formula	symmetry	case	theory	remark	result
GaN	P63mc	Ga vacancy at the threading screw (c-type) dislocation, Burgers vector [0001], line along [0001], lowest core structure found, one defect per 10.4 Å of line	HSE06 on r2SCAN geometries	not checked against measurements	Fermi level above the bulk VBM at which the defect in the bulk changes between charge states -1 and -2 1.78 eV; Fermi level above the bulk VBM at which the defect in the bulk changes between charge states -2 and -3 2.27 eV
non-crystalline Si3N4 with 4.3 surface NH2 and 4.3 surface NH per square nanometer	-	H2 adsorbed on a full inhibitor layer of benzotriazole (bound by benzotriazole + NH2* → C6H4N3* + NH3; 3.4 per nm²), 1.16 nm² of surface per supercell	optB88-vdW//r2SCAN+rVV10	r2SCAN+rVV10 missed its lab check on layers' densities and losses; one patch of a glass that a learned potential made; the slab has a lower form	ΔE_ads for the molecularly adsorbed state (negative = stable) -0.19 eV
interstitial Co in amorphous GeSe2	-	charge +1, Fermi level at the gap centre, ⟨lowest-energy site⟩ averaged over the simulation cells	PBEsol on r2SCAN geometries	not checked against measurements; a learned potential made the glass; the guest binds to a flaw of the glass in some cells; the glass settled further in some cells	solution energy relative to bulk Co 0.49 eV; solution energy relative to an isolated Co atom -5.33 eV
cubic W	Im-3m	r2SCAN-relaxed structure	HSE06 + Boltzmann transport with a constant mean free path	the same calculation in r2SCAN missed its lab check; the mean Hall coefficient's sign depends on the scattering that is assumed	normal Hall coefficient at 295 K (low field, negative for n-type conduction) -0.969 ×10⁻¹⁰ m³/C